compound	symmetry	system	theory	remark	result
InGaZnO4 in the amorphous state	-	Zn atom (bonded to 3 O and 1 H; to 5 O without the defect; 1.77 Å from the defect) at an O vacancy holding one H (charge -1; as H on metal; the missing O was bonded to 1 In, 1 Ga and 2 Zn; nearest metals Zn at 1.9 Å, Zn at 2.1 Å, In at 2.7 Å, Ga at 2.7 Å and Zn at 3.1 Å)	HSE06 on r²SCAN geometries	such values missed their lab check; a learned potential made the glass; metals trap two of the electrons, and in HSE06 such forms are almost never as stable as charge +1	zinc-67 quadrupolar coupling C_Q -32.1 MHz
cubic Au	Fm-3m	substitutional W dopant (W_Au)	PBEsol	this method missed its lab check	change in defect formation energy at -1.5% volumetric strain under hydrostatic deformation -18 meV; change in defect formation energy at +1.5% volumetric strain under hydrostatic deformation 18 meV; formation energy relative to the unstrained crystal at -2% biaxial strain in the (111) plane -84 meV; formation energy relative to the unstrained crystal at +2% biaxial strain in the (111) plane -38 meV; change in defect formation energy at -1% strain under uniaxial stress along [100] -5 meV; change in defect formation energy at +1% strain under uniaxial stress along [100] -5 meV
AlMe3 adsorbed on amorphous SiO2 with 4.1 F per nm²	-	coverage 0.69 per nm², intact	HSE06-D3//r²SCAN+rVV10	not checked against measurements; one small patch, and a learned potential made the glass; the surface is metastable, as it has a lower form; at best metastable, as a reacted form is lower in r2SCAN+rVV10	adsorption energy with respect to half a free trimethylaluminium dimer -0.10 eV
CsCl-type AlRu	-	Zn substituting for Ru (Zn_Ru)	RPBE	not checked against measurements	relaxation volume ΔV_rel 2.2 Å3; biaxial strain coefficient of the formation energy, (001) plane, tensile strain positive -28 meV/%; dE_f/dε (uniaxial stress ∥ [100], tensile ε > 0) -10 meV/%
amorphous TiO2 surface with an OH density of 4.1 nm⁻²	-	reaction O-H* + Ru(tmm)(CO)3 → O-Ru(CO)3(tmm·H)* (Ru(tmm)(CO)3 = tricarbonyl(trimethylenemethane)ruthenium) at a full inhibitor layer of acetylacetone (enol) (bound by Hacac + OH* → C5H7O2* + H2O; 2.0 per nm²), less one molecule per cell,, 1.46 nm² cell	HSE06-D3(BJ)//r²SCAN+rVV10	not checked against measurements; one patch of a glass that a learned potential made	transition-state energy relative to the separated reactants 0.25 eV; reaction barrier from the adsorbed state 1.12 eV; transition-state energy difference between the inhibited and uninhibited surfaces (inhibited − uninhibited, each at its best site) 0.03 eV; reaction energy with the products still adsorbed, referenced to the separated reactants -0.60 eV
transition state of the gas-phase protolysis Ru(C2H5)Cp(CO)2 + HI → Ru(C2H5)I(CO)2 + CpH	-	singlet path	ωB97X-D3(BJ)	-	magnitude of the imaginary vibrational frequency 420 cm⁻¹; Hirshfeld fragment charge (first reactant) 0.51 e
β-Ga2O3	C2/m	interstitial N, charge 0, at a 3-fold site of O, C1 symmetry, local vibrational mode: the only one, mainly a stretch of O-N	RPBE at r²SCAN's lattice	its lab check passed, but had no case like this	harmonic vibrational frequency 1231 cm⁻¹
an O vacancy near the interface of monoclinic HfO2(001) on amorphous SiO2	-	1.7 Å into the monoclinic HfO2 from interface 2, at a site bonded to 3 Hf	HISS	one site in one model; the same calculation in HSE06 missed its lab check	ε(+1/0) − E_VBM (monoclinic HfO2) 4.78 eV; ε(0/-2) − E_VBM (monoclinic HfO2) 6.32 eV
gas-phase dissociative ionization e⁻ + ZnEt(NiPr2) → Zn(NiPr2) + C2H5⁺ + 2 e⁻	-	-	PBE0-D3(BJ)//ωB97X-D3(BJ)	not checked against measurements	0 K thermochemical threshold energy 11.07 eV
non-crystalline In–Ga–Zn oxide with [In]:[Ga]:[Zn] = 2:1:1	-	O atom (bonded to 1 In, 2 Ga and 1 Zn; to 1 In, 1 Ga and 1 Zn without the defect; 1.74 Å from the defect) at an O vacancy holding one H (charge +1; as H on metal; the missing O was bonded to 1 In, 1 Ga and 2 Zn; nearest metals In at 1.9 Å, Zn at 2.0 Å, Zn at 2.1 Å, Ga at 2.2 Å and Ga at 3.6 Å)	LAK on r²SCAN geometries	such values missed their lab check; a learned potential made the glass	¹⁷O quadrupolar coupling constant C_Q -1.75 MHz
substitutional Si on the Mo site in the Mo(110)/amorphous SiO2/Mo(110) stack with 1.8 extra O atoms per nm²	-	in the electrode's outer plane at interface 1, at a site bonded to 6 Mo + 2 O, 8.9×10¹³ per cm²	HSE06	one site in one model; includes another atom's leaving its site	QTAIM atomic charge of Si -0.47 e
amorphous In-Ga-Zn oxide (In:Ga:Zn = 2:1:2)	-	O atom (bonded to 2 In and 1 Ga; 3.33 Å from the defect) at an O vacancy (charge +2; the missing O was bonded to 3 In; nearest metals In at 2.5 Å, In at 2.5 Å, In at 2.5 Å, In at 3.3 Å and Zn at 3.4 Å)	HSE06 on r²SCAN geometries	such values missed their lab check; a learned potential made the glass; includes a lasting rearrangement of the glass	¹⁷O quadrupolar coupling constant C_Q 2.99 MHz